At the GGA-PBE level, orthorhombic PtSi (space group Pnma) shows a D(E) averaged from about 0.2 eV below to about 0.2 eV above E_F of 0.245 states/eV per atom. At the r2SCAN+rVV10 level, InGa3Se4 (space group P3m1) shows a minimum optical phonon frequency ω_min at the Γ point (imaginary modes negative) of 19.07 cm⁻¹. At the SevenNet-0 (machine-learned potential) level, SrY2Si2 (space group P4mm) (-1% uniaxial strain along [001]) (remark: doubtful: it relaxed to a cell whose proportions differ from the given one's by over 8%) shows a strain energy of 0.361 meV/atom and a tension-positive uniaxial stress of -0.315 GPa. According to PET-OMat-S (machine-learned potential), CdZnSSe (space group P3m1) has an atomic volume of 24.8 A^3/atom. According to GGA-PBEsol, ordered Sc0.5In0.25Al0.25N (space group P4/mmm) (uniaxial [001] strain of -1.5%, laterally clamped) has a theoretical minimum vertical band gap of 0.756 eV. At the GGA-PBE level, WN (space group P63mc) shows a minimum optical phonon frequency ω_min at the Γ point (imaginary modes negative) of 86.95 cm⁻¹. At the GGA-PBEsol level, TaCr2 (space group P63/mmc) (at 10 GPa) shows a minimum optical phonon frequency ω_min at the Γ point (imaginary modes negative) of 90.22 cm⁻¹. At the LDA level, Co4NiSi10 (space group Immm) (-0.8% biaxial strain in the (001) plane) shows a D(E) averaged from about 0.4 eV below to about 0.4 eV above E_F of 0.293 states/eV per atom. According to GW (G0W0 from PBE), Ge2TeSe (space group Pmc21) (+2.4% biaxial strain in the (001) plane) has a theoretical minimum vertical band gap of 0.957 eV. According to r²SCAN, cubic Cs3AlF6 (space group Fm-3m) (-1% uniaxial strain along [111]) has a total (electronic + ionic) dielectric constant of 9.3. At the r²SCAN level, the barium lead zirconium oxide Ba2PbZr3O9 (space group P4/mmm) (at 5 GPa) (remark: doubtful) shows a m_e* of 0.59 m_e. According to r²SCAN, the potassium chromium hydride KCrH3 (space group Pm-3m) (remark: doubtful) has a D(E) averaged from about 0.2 eV below to about 0.2 eV above E_F of 0.114 states/eV per atom and a DOS spin polarization near E_F of 100 %. In experiments on MnCO3 (R-3c), the ordered moment is 5 μB (calcite, for Mn). At the PBE+U level, rhodochrosite (MnCO3) (space group R-3c) shows an isotropic shear modulus μ (Hill approximation) of 44.02 GPa, a Hill-averaged Young's modulus of 115.5 GPa, a max. atomic spin moment m_s of 4.714 Bohr magnetons, a ν_H of 0.311 and a polycrystalline P-wave velocity of 6.702 km s⁻¹. At the WC level, the titanium tantalum vanadium oxide Ti2TaVO8 (space group Pmm2) (sheared by +4.5% between the [100] and [001] axes) shows a D(E) averaged from about 0.4 eV below to about 0.4 eV above E_F of 0.297 states/eV per atom, a DOS spin polarization near E_F of 51.32 % and a max. atomic spin moment m_s of 1.276 Bohr magnetons. According to SCAN, HgMgSeTe (space group Pmm2) has an atomic volume of 30.6 A^3/atom. At the GGA-PBE level, intermetallic Mn2Co3Ni3 (space group P-4m2) (remark: doubtful) shows a DOS spin polarization near E_F of 12.93 %. According to GLLB-SC, Ga3P2As (space group P3m1) has a hole eff. mass (directional harmonic avg.) of 0.203 m_e. At the LDA level, tetragonal SrTiO3 (space group I4/mcm) shows a total-energy difference E − E_P63/mmc of -62.93 meV/atom. According to GGA-PBE, intermetallic IrPd3 (space group P-6m2) has a total DOS at the Fermi energy of 1.775 states/eV per atom. At the rigid-ion Morse (force field) level, ordered Sn0.75Si0.25O2 (space group C2) shows an isotropic shear modulus μ (Hill approximation) of 62.02 GPa, a Hill-averaged Young's modulus of 164.3 GPa, a ν_H of 0.325, a polycrystalline P-wave velocity of 6.452 km s⁻¹, a transverse sound velocity v_t of the polycrystalline aggregate of 3.288 km s⁻¹ and a Debye temperature (elastic) of 474.5 K. At the HSEsol level, ordered AlP0.5As0.5 (space group P3m1) shows a theoretical minimum vertical band gap of 2.849 eV. At the GFN1-xTB (tight binding) level, In3Al2NP4 (space group R3m) shows a bulk modulus B of 67 GPa. At the PET-OMAD-S+D3(BJ) (machine-learned potential) level, the yttrium gallium aluminum nitride Y2Ga3Al2N7 (space group R3m) shows a formation energy of -0.97 eV per atom. At the GGA-PBE level, RuCo3Si8 (space group R-3m) (+1.2% uniaxial strain along [1-100]) shows a mean lateral strain ε_lat of -0.439 %. According to GGA-PBEsol, the lead aluminum tin oxide PbAl2SnO6 (space group I-42m) has a m_e* of 0.64 m_e. At the GGA-PBEsol level, the yttrium tantalum oxide YTaO4 (space group P21) (+2.4% (001) biaxial strain) shows a m_e* of 1.30 m_e. At the LDA (VWN) level, the manganese cobalt nickel phosphide Mn3CoNi2P3 (space group Amm2) shows a magnetic moment of 0.83 μ_B/atom. According to PW91, Ni2PI (space group Cm) has a theoretical band gap of 0.00 eV. According to r²SCAN, CsCl-type RhAl (at 5 GPa) has a D(E) averaged from about 0.2 eV below to about 0.2 eV above E_F of 0.223 states/eV per atom, an average v_F of 6.332 10⁵ m/s, an orientationally averaged unscreened plasma frequency of 5.014 eV and a directionally averaged resistivity–mean free path product of 17.41 10⁻¹⁶ Ω m². At the GGA-PBEsol level, ordered Sn0.375Si0.625 (space group P-43m) (+2.4% uniaxial strain parallel to [111]) (remark: without LO-TO splitting) shows a top zone-centre optical mode of 420 cm⁻¹. At the GGA-PBEsol level, a 2D sheet of FeGaO2Cl2 (remark: not the ground state; doubtful) shows an electron work function of 6.42 eV. At the WC level, intermetallic Fe7Co5Ni2 (space group P2/m) (+2% (001) biaxial strain) shows a D(E) averaged from about 0.4 eV below to about 0.4 eV above E_F of 0.924 states/eV per atom, a DOS spin polarization near E_F of -62.58 % and a max. atomic spin moment m_s of 2.747 Bohr magnetons.